formula, symmetry, theory, remark, mixing energy relative to MgIn₂Sb and MgIn₂As in the Cm structure [meV atom⁻¹]
Mg₂In₄SbAs, "Cc, no. 9", PET-OMat-S (machine-learned potential), doubtful: the cell and its end members may not have kept one structure, -2.771